Computed values

DD-r²SCAN run on alpha-quartz SiO2 (P3221), C on Si's site next to Ge on Si's site, net spin 0 μB at charge 0 and 1 μB at charge -1 (remark: one charge is never the lowest (negative U); such values missed their lab check) finished: Franck–Condon relaxation energy in charge state 0 after a vertical transition from charge state -1 = 2.92 eV
r²SCAN on HSE06 geometries run on HfO2 (hafnium dioxide) (Pca2_1, #29), (Y(Hf) + Zr(Hf)) complex, charge 0, spin 1/2, about C1 symmetry, nucleus: O with 3 Hf at 2.13 to 2.25 Å and 1 O at 2.35 Å, with the most spin (remark: the electron may be partly the host's own; in a test radical the isotropic part was over 25% off the all-electron value) finished: isotropic hyperfine parameter a for ¹⁷O = -76.4 MHz, ¹⁷O anisotropic hfi parameter (A∥ − a)/2 = -82.4 MHz
harmonic transition-state theory on optB88-vdW//rev-vdW-DF2 run on surface decomposition of CH3CH2C* to CH3CHC* + H* on the Al termination of Ni2Al3(10-11) (remark: the same calculation in rev-vdW-DF2 missed its lab check on barriers) finished: base-10 logarithm of the forward reaction rate constant in s⁻¹ at 200 °C = 2.7, base-10 logarithm of the forward reaction rate constant in s⁻¹ at 300 °C = 4.5, base-10 logarithm of the forward reaction rate constant in s⁻¹ at 400 °C = 5.8, log10 of the site-normalized backward rate constant in s⁻¹ at unit coverages, 300 °C = 5.8
HSE06 ΔSCF on r²SCAN geometries run on 4H-carborundum, (F(C) + Si(C)) complex, 4H polytype, charge +3, on the C site with 4 Si at 1.89 Å, atom: C with 4 Si at 1.81 to 1.92 Å, 3.1 Å from the defect (remark: such values missed their lab check) finished: C 1s binding energy shift with respect to the corresponding site in the pristine bulk = 1.50 eV, C 1s core-level binding energy shift relative to the average over C sites in the perfect crystal = 1.47 eV
r²SCAN+rVV10 run on H-terminated Ge(110) (one H per surface Ge atom), etch step (*Ge)(*GeH)2GeF + F2(g) → (*Ge)(*GeH)GeF2 + *GeHF (F2 breaking the Ge-Ge chain bond), cell area 1.36 nm² (remark: not checked against measurements; the molecule's second half may instead land elsewhere or escape) finished: reaction energy from separated reactants to product = -5.72 eV
r²SCAN on HSE06 geometries run on α-gallium mononitride, (Mn(Ga) + Li(i)) complex, charge 0, spin 5/2, about Cs symmetry, nucleus: Ga with 4 N at 1.90 to 2.02 Å and 1 Li at 2.33 Å, 3.42 Å from the atom with the most spin, mean of 2 alike finished: ⁶⁹Ga quadrupole coupling constant = 24.1 MHz, spin-up minus spin-down electron count in the atom's Voronoi cell = 0.010 electrons
harmonic transition-state theory on RPBE//rev-vdW-DF2 run on Si2H6* → SiH3SiH2* + H* step on Si-terminated CoSi2(111) at a PF3 precoverage of 1.8 nm⁻², supercell area of 1.12 nm² (remark: the barrier may be far too high, as the top wasn't joined to the reactant; no saddle, as the path falls straight to the products; the reactant is unbound in this method, so this means little) finished: base-10 logarithm of the forward reaction rate constant in s⁻¹ at 200 °C = 6.9, base-10 logarithm of the forward reaction rate constant in s⁻¹ at 300 °C = 7.8, base-10 logarithm of the forward reaction rate constant in s⁻¹ at 400 °C = 8.4
r²SCAN+rVV10 run on Si(111) with one Cl on each top Si atom, etch step (*Si)3SiCl + H(g) → (*Si)2SiHCl + *Si• (H• breaking the Si-Si back bond), 1.15 nm² supercell finished: d_Si-H (new bond, product) = 1.49 Å
DD-PBE0 on HSE06 geometries run on monoclinic zirconium oxide (P2_1/c, #14), (Ga(Zr) + N(O)) complex, charge +1, spin 1/2, on the O site with 3 Zr at a mean 2.09 Å, about C1 symmetry, nucleus: Ga with 4 O at 1.85 to 2.17 Å and 1 N at 1.93 Å, part of the defect, 1.93 Å from the atom with the most spin (remark: this charge is never the stable one) finished: ⁶⁹Ga quadrupole coupling constant = -25.1 MHz, spin-up minus spin-down electron count in the atom's Voronoi cell = -0.003 electrons
r²SCAN+rVV10 on rev-vdW-DF2 geometries run on Mo(110) (clean surface), ordered monolayer of the carboxylic acid C19H38O2 (R-COOH → RCOO* + ½ H2, R = octadecyl) (remark: not checked against measurements; a small difference, which magnifies errors; at one density or more, a carboxylate has bent over, and binds through its carbon too) finished: differential reaction energy per molecule from 4.09 to 4.77 molecules/nm² (negative = favorable) = -3.9 eV
PBEsol ΔSCF on r²SCAN+rVV10 geometries run on clean TiN(100) surface, surface Ti atom (bonded to 5 N, and to Cl of the adsorbate; level with the adsorbate-free surface's top heavy atom; one of 3 alike) beside intact adsorbed MoOCl4, adsorption density 0.86 nm⁻² (remark: its lab check passed, but had no case like this; partly dissociated, with a bond stretched by over 18%; may be in another magnetic state; may include a change of magnetic state) finished: Ti 2p3/2 chemical shift referenced to the substrate's own Ti 2p3/2 line = 0.03 eV
hybrid DFT (HSE06) run on ordered Ga0.25Al0.75P (P-43m, #215), vanadium substitutional on Al, chemically ordered alloy (remark: less sure for a partly filled d or f shell; a charge may not be stable; this method missed its lab check) finished: charge-state transition level (+1/0) referenced to the VBM = 0.03 eV, charge-state transition level (+1/0) under the CBM = 2.28 eV